[vdW-DF2] RbBiSe2 (R-3m, rhombohedral): cell volume per atom = 35.7 Å3/atom